Simulation summary

## O_i near the SiO2/Si-strained Si0.75Ge0.25(110) interface, 3.3 Å into the amorphous SiO2 from interface 1, bonded to 2 Si at charge 0, bonded to 2 Si at charge -2, Fermi level at the VBM of Si0.75Ge0.25, against O2 molecules
HISS results
remark: one site in one model; its rebonding leaves an atom further out short of a bond; not checked against measurements
formation energy for a defect charge of -1: -1.83 eV

## F_i defect in amorphous In-Ga-Zn oxide, cation ratio In:Ga:Zn = 1:2:1, site where it relaxes to a fluoride ion in the -1 charge state, d(F–Ga) = 2.03 Å, d(F–In) = 2.32, 2.58 Å, EF = EC, μ_F = ½E(F2)
HSE06 (relaxed in HSE06) results
remark: a learned potential made the glass; not checked against measurements; one site in one model
energy of formation for charge state -1: -3.28 eV